With r²SCAN+rVV10, we obtain for W substituting for Pb in rock-salt PbTe (Fm-3m) (1 in 16) a net spin moment of the cell of 4 μB and a largest spin moment on one atom of 2.641 μB.

Calculations on antimony on the vanadium site (Sb_V) (next to 1 S and 5 Se) in Mo2V2S5Se3 (Pm, no. 6) (sublattice concentration 1/4) with DFT-PBEsol (remark: doubtful) yield a net spin moment of the cell of 0.424 μB.

Calculations on tin on the boron site (Sn_B) in KBO2 (R-3c, no. 167) (sublattice concentration 1/12) with SCAN yield a net spin moment of the cell of 1 μB and a largest spin moment on one atom of 0.338 μB.

Calculations on selenium on the bromine site (Se_Br) in a sheet of ScBr3 (4.17% Se-doped) with DFT-PBEsol yield a net spin moment of the cell of 1 μB and a largest spin moment on one atom of 0.582 μB.

Calculations on niobium on the ruthenium site (Nb_Ru) in TiSi2-type RuAl2 (sublattice concentration 1/8) with DFT (r2SCAN) yield a net spin moment of the cell of 2.926 μB and a largest spin moment on one atom of 1.036 μB.

Calculations on a neutral As vacancy (site 2 of 7) in In7AlPAs7 (Pmm2) (32-atom cell) with DFT (r2SCAN) (remark: doubtful) yield a net spin moment of the cell of 0.406 μB and a largest spin moment on one atom of 0.046 μB.

With PBEsol+D3(BJ), we obtain for gold on the mercury site (Au_Hg) in HgZn2S2Se (P3m1, no. 156) (sublattice concentration 1/4) (remark: doubtful) a net spin moment of the cell of 0.455 μB and a largest spin moment on one atom of 0.102 μB.

With rVV10, we obtain for arsenic on the tellurium site (As_Te) (site 1 of 4) in TaMoSe2Te2 (P3m1, no. 156) (sublattice concentration 1/12) (remark: doubtful) a net spin moment of the cell of 0.846 μB and a largest spin moment on one atom of 0.158 μB.

Calculations on Zn substituting for Si (site 2 of 2) in 4H-SiC (P63mc) (1 in 16) with DFT (r2SCAN) (remark: doubtful: the moment doesn't fit the electron count, so bands are partly filled on this k-mesh) yield a net spin moment of the cell of 0.801 μB and a largest spin moment on one atom of 0.101 μB.

Calculations on copper on the zinc site (Cu_Zn) in ScAg2ZnF7 (Imm2, no. 44) (sublattice concentration 1/4) with DFT-PBEsol yield a net spin moment of the cell of 1 μB and a largest spin moment on one atom of 0.720 μB.

Calculations on arsenic on the sulfur site (As_S) in KAuCdS2 (P2/c, no. 13) (sublattice concentration 1/12) with r²SCAN+D3(BJ)-ATM yield a net spin moment of the cell of 1 μB and a largest spin moment on one atom of 0.308 μB.

With TM, we obtain for a substitutional erbium impurity at the indium site (4-fold site) in indium monotelluride (I4/mcm, tetragonal) (substituted fraction x = 1/16) (remark: doubtful) a net spin moment of the cell of 2.652 μB and a largest spin moment on one atom of 2.572 μB.

With r²SCAN+rVV10, we obtain for ruthenium on the copper site (Ru_Cu) in chalcostibite CuSbS2 (sublattice concentration 1/8) a net spin moment of the cell of 1 μB and a largest spin moment on one atom of 0.617 μB.

With DFT (r2SCAN), we obtain for lithium on the scandium site (Li_Sc) in thortveitite-type Sc2Si2O7 (sublattice concentration 1/8) a net spin moment of the cell of 2 μB and a largest spin moment on one atom of 0.535 μB.

Calculations on sulfur on the oxygen site (S_O) (next to 3 Cr and 2 Mg) in MgCr2O4 (Cmcm, no. 63) (sublattice concentration 1/24) with WC (remark: not the ground state) yield a net spin moment of the cell of 36 μB and a largest spin moment on one atom of 2.788 μB.

Calculations on indium on the magnesium site (In_Mg) (site 2 of 2) in Mg2ZnS3 (Cc, no. 9) (sublattice concentration 1/12) with DFT-PBEsol (remark: doubtful: the moment doesn't fit the electron count, so bands are partly filled on this k-mesh) yield a net spin moment of the cell of 0.889 μB and a largest spin moment on one atom of 0.202 μB.